Task: estimate the rVV10 result for Mg2Al2Se3Te2 (P-3m1).
Answer: elastic stiffness constant C33 53.71 GPa, elastic stiffness constant C44 11.65 GPa and isotropic Poisson ratio (VRH) 0.274

Task: estimate the HSE06 result for Ca₂NiPtGa (Imm2).
Answer: heat of formation -0.7 eV/atom

Q: What does r2SCAN give for NaInSiO₄ (I4̄)?
A: The crystallographic density D_x is 3.610 g/cm3, the average nearest-neighbor distance is 1.792 Å, the unit cell dimension a is 4.917 Å, the length of lattice vector c is 8.748 Å and the average distance from the Si site to its 4 nearest neighbors is 1.635 Å.

Q: What does PBEsol0 give for Ca₄BiTe₂Br (I4/mmm)?
A: The lowest zone-center optical phonon frequency (negative if imaginary) is 51.46 1/cm.

Task: estimate the HSE06 result for SrInGeH (P3m1).
Answer: V/N 22 Å3/atom

Q: What does HSE06 give for Ru2AgGa4 (I4/mmm)?
A: The heat of formation is -0.2 eV/atom.

Q: What does HSE06 give for ScTaO₄ (C2/c) (-3.6% (001) biaxial strain, out-of-plane dimension fixed)?
A: The theoretical minimum direct energy gap is 5.570 eV, the strain energy per atom is 37.29 meV atom⁻¹ and the average in-plane normal stress (+ tensile, − compressive) is -16.83 GPa.

Task: estimate the HSE06 result for Ca₄GeP (P4/mmm) (remark: doubtful: it includes the strain energy of another functional's geometry).
Answer: heat of formation -0.8 eV/atom

Q: What does PBEsol give for MnVFe10 (C2/m) (remark: doubtful)?
A: The crystallographic density D_x is 8.398 g/cm3, the average nearest-neighbor distance is 2.414 Å, the unit cell dimension a is 7.895 Å, the unit-cell edge length b is 5.606 Å, the length of lattice vector c is 6.256 Å and the β (conventional cell) is 108.4 °.

Task: estimate the PBEsol result for MgY₂ScP (P4/mmm).
Answer: K_0 61 GPa

Task: estimate the HSE06 result for LiBiF₆ (P312).
Answer: conduction-band effective mass 1.04 mₑ

Task: estimate the PET-OMAD-S (machine-learned potential) result for Hf₃TiC₄ (Pmmm).
Answer: V/N 12 Å3/atom